DFT results

Ti2CS2 in I4/mmm
functional: PET-MAD-S 1.6 (machine-learned potential)
remark: doubtful: it includes the strain energy of another functional's geometry
ΔHf: -0.92 eV/atom

51R-silicon carbide in R3m
functional: PET-OMAD-S (machine-learned potential)
ΔHf: -0.27 eV/atom
expt.: SiC (cubic, F-43m): formation enthalpy = -66.9 kJ/mol, or -0.347 eV/atom (298 K)

TiZrVN3 in P3m1
functional: PET-OMat-S (machine-learned potential)
ΔHf: -1.48 eV/atom

silica (SiO2) in I41/amd
functional: r²SCAN
ΔHf: -2.85 eV/atom
expt.: SiO2 (alpha quartz, P3121): formation enthalpy = -910.94 kJ/mol

SnSiGe in Cm
functional: SevenNet-0 (machine-learned potential)
ΔHf: 0.08 eV/atom

Al2SbBi in Pm, Pm site ordering, fraction of unlike pairs = 56%
functional: SCAN
remark: doubtful: it includes the strain energy of another functional's geometry
ΔHf: -0.09 eV/atom

stannite-type copper zinc germanium sulfide
functional: GGA-PBEsol
ΔHf: -0.49 eV/atom

CuCsRbBr4 in I-4m2
functional: GGA-PBEsol
ΔHf: -1.17 eV/atom